Calculated properties

DFT-r2SCAN gives Sc3Ru2Cu (Cmmm) a ρ × λ (worst axis) of 16.6 ×10⁻¹⁶ Ω m².

DFT-r2SCAN predicts that CaZrAs (I4/mmm, no. 139) has a 4d-projected electron count per Zr site in the occupied bands of 3.3, a band center ε_4d − E_F of occupied Zr states of -1.69 eV, a 4s-projected electron count per As site in the occupied bands of 1.7, a band center ε_4s − E_F of occupied As states of -11.35 eV, a 4p-projected electron count per As site in the occupied bands of 4.4 and a band center ε_4p − E_F of occupied As states of -3.36 eV.

r2SCAN+rVV10 gives C6H6CuIN2O (P21/c, no. 14) a 2p-projected electron count per N site in the occupied bands of 3.2, an occupied N 2p band centre relative to the VBM of -6.34 eV, a 1s-projected electron count per H site in the occupied bands of 0.6, an occupied H 1s band centre relative to the VBM of -7.89 eV, a 5p-projected electron count per I site in the occupied bands of 5.5 and an occupied I 5p band centre relative to the VBM of -3.14 eV.

DFT-r2SCAN predicts that Zr2GaC (P63/mmc, no. 194) has a formation energy per atom of -0.8 eV/atom.

DFT-r2SCAN predicts that YMg3Co8 (R3m, no. 160) has a net spin moment of 1.0 Bohr magnetons per atom.

r2SCAN+rVV10 gives the 99Ru Mössbauer spectrum of TaRuTe4 (Pmn21, no. 31) an average isomer shift relative to Ru metal of -0.51 mm/s.

DFT-r2SCAN predicts that CaLa2B10O19 (C2) has an effective hole mass along a direction tilted 34° from the normal to the a–b plane of 32 m0 and a b-axis hole mass m_h,b of 41 m0.

DFT-r2SCAN predicts that Zr3Cr8Al (P1) has a maximum integrated spin magnetization within an atomic sphere of 2.80 μ_B.

DFT-r2SCAN gives CuZnP4O12 (C2/c) a volume per atom of 12 Å3/atom.

r2SCAN+rVV10 predicts that the 121Sb Mössbauer spectrum of In2SnSbTe4 (P2/m, no. 10) has an antimony isomer shift referenced to InSb of -5.86 mm/s, a quadrupole coupling eQV_zz at the Sb site of 0.53 mm/s, a Sb-site V_zz of -1.21 ×10²¹ V/m² and an asymmetry parameter η of the Sb EFG tensor of 0.33.

DFT-r2SCAN gives NbGaSi (Cmcm) a 4d-projected electron count per Nb site in the occupied bands of 4.6, a band center ε_4d − E_F of occupied Nb states of -2.89 eV, a 4s-projected electron count per Ga site in the occupied bands of 1.0, a band center ε_4s − E_F of occupied Ga states of -7.05 eV, a 4p-projected electron count per Ga site in the occupied bands of 2.1 and a band center ε_4p − E_F of occupied Ga states of -4.02 eV.

r2SCAN+rVV10 shifted to the HSE06 gap gives Cs3Na3Bi2 (P3m1) a computed absorption edge offset above E_g of 0.39 eV, a direct absorption onset at α = 10 μm⁻¹ of 1.51 eV, a direct absorption coefficient at 589 nm of 44 per μm and a photovoltaic efficiency limit of a 0.5 μm film from direct optical transitions of 4.8 %.

DFT-r2SCAN predicts that Nd2Ir3Ge5 (Ibam) has a free-carrier plasma frequency of 2.47 eV, a r.m.s. Fermi speed of 3.66 ×10⁵ m/s, a ρλ of 32.6 ×10⁻¹⁶ Ω m², a minimum plasma energy ħω_p of 2.34 eV, a maximum plasma energy ħω_p of 2.61 eV and a ρ_0λ along the best axis of 30.4 ×10⁻¹⁶ Ω m².

DFT-r2SCAN predicts that Ag6Al5 (Cm, no. 8) has an unscreened Drude plasma frequency ħω_p of 5.67 eV, a lowest unscreened intraband plasma energy over electric-field directions of 4.76 eV, a lowest plasmon energy of 11.40 eV, a −Re(ε)/Im(ε) at a wavelength of 633 nm of 1.1, a percentage of solar radiation absorbed by an opaque slab of 21 % and a visible light transmittance of a 10 nm film of 19 %.

DFT-r2SCAN predicts that the 119Sn Mössbauer spectrum of Pd8InSn2 (C2/m, no. 12) has a tin isomer shift referenced to SnO2 or CaSnO3 of 1.57 mm/s, a quadrupole splitting ΔE_Q of Sn of -0.86 mm/s, a Sn-site V_zz of 9.18 ×10²¹ V/m² and an asymmetry parameter η of the Sn EFG tensor of 0.91.

DFT-r2SCAN gives Sc3Zr3RuBi2 (P-62m, no. 189) a 3d-projected electron count per Sc site in the occupied bands of 1.8, a band center ε_3d − E_F of occupied Sc states of -1.62 eV, a 4d-projected electron count per Zr site in the occupied bands of 3.2, a band center ε_4d − E_F of occupied Zr states of -1.57 eV, a 4d-projected electron count per Ru site in the occupied bands of 7.5 and a band center ε_4d − E_F of occupied Ru states of -2.40 eV.

GW (G0W0@r2SCAN) gives SrBi4S7 (Cm) a computed band gap of 1.7 eV.

DFT-HSE06 predicts that Ag2CdSiSeS3 (Cm, no. 8) has a computed band gap of 1.9 eV.

r2SCAN+rVV10 gives Zn2Sn2As3P (C2, no. 5) a bulk/shear modulus ratio of 1.80, a P-wave velocity V_P of 4.69 km/s, a shear wave velocity of 2.65 km/s, a mean sound velocity v_m of 2.95 km/s, a Debye temperature of 303 K and a glass limit of κ_lat of 0.66 W m-1 K-1.

r2SCAN shifted to the HSE06 gap predicts that CsCaRhF6 (Imma, no. 74) has a refractive index along the a axis at 589 nm of 1.64, a n (E ∥ b, λ = 589 nm) of 1.54 and a refractive index for 589 nm light polarised parallel to the c-axis of 1.54.

DFT-r2SCAN gives UNpSbN2 (I4mm, no. 107) a magnitude of the U spin magnetic moment with spin-orbit coupling of 1.01 μ_B and a magnitude of the Np spin magnetic moment with spin-orbit coupling of 2.57 μ_B.

DFT-r2SCAN predicts that RbKZnPb (Amm2, no. 38) has an electron effective mass along [100] of 0.35 m0, an effective electron mass in the b direction of 0.39 m0 and an electron mass parallel to the c-axis of 1.1 m0.

DFT-r2SCAN predicts that Fe3IrP2 (Pmc21) has a NN Fe–P separation of 2.14 Å and a NN Ir–P separation of 2.34 Å.

DFT-r2SCAN gives BaAlIrO6 (P312, no. 149) a DOS effective mass m_d* of the conduction band of 5.5 m0, an effective density of states at the conduction band edge at room temperature of 3.2e+20 cm⁻³, an energy distance to the next-lowest conduction band with the same spin orientation of 0.34 eV, an effective hole mass of 3.9 m0, a hole density-of-states effective mass of 5.5 m0 and an effective valence band density of states (300 K) of 3.2e+20 cm⁻³.